First-principles data

With r2SCAN with spin–orbit coupling, we obtain for holes in CaIr2P2 (space group P3221) (remark: The undoped crystal's own electrons and holes change the coefficient by 10 μV/K or more up to 10¹⁸ per cm³ at 300 K, up to 10²⁰ at 600 K and up to 10²⁰ at 900 K, and the second set's often at heavier doping and lower temperature too. Those values, of which some even have their sign reversed, hang on the gap, and on giving electrons and holes the same relaxation time. r2SCAN usually makes a gap too narrow. HSE06 gives these bands a gap of 0.57 eV) a S (600 K, doping 1e+18 cm⁻³) of -36 uV/K, a S (600 K, doping 1e+19 cm⁻³) of 119 uV/K, a S (600 K, doping 1e+20 cm⁻³) of 292 uV/K and a S (600 K, doping 1e+21 cm⁻³) of 128 uV/K.

With r2SCAN with spin–orbit coupling, we obtain for p-type carriers in thallium gallium selenide (TlGaSe2) (space group I4/mcm) (remark: The undoped crystal's own electrons and holes change the coefficient by 10 μV/K or more up to 10¹⁸ per cm³ at 600 K and up to 10¹⁹ at 900 K, and the second set's often at heavier doping and lower temperature too. Those values hang on the gap, and on giving electrons and holes the same relaxation time. r2SCAN usually makes a gap too narrow. HSE06 gives these bands a gap of 0.73 eV) a S (600 K, doping 1e+18 cm⁻³) of 506 uV/K, a S (600 K, doping 1e+19 cm⁻³) of 370 uV/K, a S (600 K, doping 1e+20 cm⁻³) of 179 uV/K and a S (600 K, doping 1e+21 cm⁻³) of 46 uV/K.